Compound	Symmetry	Method	Mean P-site bond distance (CN = 6) [Å]
Al$_{2}$BiPTe$_{4}$	P2/m, No. 10	r2SCAN	3.068
GaPV$_{2}$O$_{8}$	C2/m, No. 12	r2SCAN	1.717
ordered In$_{0.75}$Ga$_{0.25}$P$_{0.5}$Sb$_{0.5}$	C2/m, No. 12	r2SCAN	2.744
ordered PSeBr$_{0.75}$Cl$_{0.25}$	Cm, No. 8	r2SCAN+D3(BJ)	2.712
Na2ScPS4	P2/m	r2SCAN	2.507